First-principles data

crystal	symmetry	system	theory	result
Si6Ge5Sn	P3m1	+2% uniaxial strain along [0001], other dimensions held	PBEsol	mean nearest-neighbour distance 2.435 Å; shortest bond length from Ge to its first coordination sphere 2.433 Å; longest Ge–neighbour distance in the first coordination sphere 2.556 Å
SnPbZr2O6	Pmm2	+1.5% strain along [010], no Poisson relaxation	PBE	mean nearest-neighbour distance 2.136 Å; shortest bond length from Zr to its first coordination sphere 1.965 Å; longest Zr–neighbour distance in the first coordination sphere 2.391 Å
ordered NiSi0.75Ge0.25	Pm	-2.25% biaxial (010) strain at constant perpendicular cell length	PBE	mean nearest-neighbour distance 2.277 Å; shortest bond length from Si to its first coordination sphere 2.258 Å; longest Si–neighbour distance in the first coordination sphere 2.702 Å
TaWTe4	-	2D slab	PBE	mean nearest-neighbour distance 2.759 Å; thickness t measured between outermost atomic centres 3.812 Å; a 3.614 Å; cell parameter along the b axis 6.261 Å; average nearest-neighbor distance at the 3-coordinate Te site 2.782 Å
CsW2N6	Fd-3m	using the CsW2O6 cell parameters	PBEsol	mean nearest-neighbour distance 2.085 Å; average nearest-neighbor distance at the 2-coordinate N site 1.943 Å
Sr2HfPbO6	I4/m	using the Sr2HfSnO6 cell parameters	LDA	mean nearest-neighbour distance 2.118 Å; average nearest-neighbor distance at the 6-coordinate Pb site 2.098 Å
Cs2LiInI6	P4/mmm	using the Cs2LiGaI6 cell parameters	PBEsol	mean nearest-neighbour distance 3.053 Å; average nearest-neighbor distance at the 6-coordinate In site 2.854 Å
Hf2ZrNbO8	R3m	on the lattice of Hf2ZrGeO8	r2SCAN	mean nearest-neighbour distance 2.147 Å; average nearest-neighbor distance at the 8-coordinate Nb site 2.145 Å
NbNI	-	2D slab	LDA	mean nearest-neighbour distance 2.316 Å; thickness t measured between outermost atomic centres 8.083 Å; a 3.317 Å; average nearest-neighbor distance at the 3-coordinate Nb site 2.020 Å
Ti3W3C2N4	P3m1	using the Ti3Cr3C2N4 cell parameters	LDA	mean nearest-neighbour distance 2.024 Å; average nearest-neighbor distance at the 6-coordinate W site 2.079 Å
WIn2B2	Imm2	sheared by +2.25% between the [100] and [010] axes	PBEsol	mean nearest-neighbour distance 2.104 Å; shortest bond length from B to its first coordination sphere 1.718 Å; longest B–neighbour distance in the first coordination sphere 1.718 Å
HfSnSe2Te2	-	2D slab, -0.5% equibiaxial in-plane strain	PBEsol	mean nearest-neighbour distance 2.723 Å; thickness t measured between outermost atomic centres 3.418 Å; shortest bond length from Te to its first coordination sphere 2.900 Å; longest Te–neighbour distance in the first coordination sphere 2.945 Å
monostrontium ruthenate (SrRuO3)	Pnma	sheared by +4.5% between the [010] and [001] axes	PBEsol	mean nearest-neighbour distance 2.080 Å; shortest bond length from Ru to its first coordination sphere 1.981 Å; longest Ru–neighbour distance in the first coordination sphere 1.990 Å
ordered In0.125Ga0.875Se	P3m1	sheared by +1.2% between the [1-100] and [0001] axes	r2SCAN+D3(BJ)	mean nearest-neighbour distance 2.469 Å; shortest bond length from In to its first coordination sphere 2.592 Å; longest In–neighbour distance in the first coordination sphere 2.607 Å
Rb2Zn3GeAs4	C222	+2% biaxial (001) strain at constant perpendicular cell length	PBEsol	mean nearest-neighbour distance 2.744 Å; shortest bond length from Zn to its first coordination sphere 2.558 Å; longest Zn–neighbour distance in the first coordination sphere 2.936 Å
ordered Mg0.5Zn0.5Se	P3m1	+2.25% strain along [11-20], no Poisson relaxation	PBE	mean nearest-neighbour distance 2.525 Å; shortest bond length from Zn to its first coordination sphere 2.497 Å; longest Zn–neighbour distance in the first coordination sphere 2.553 Å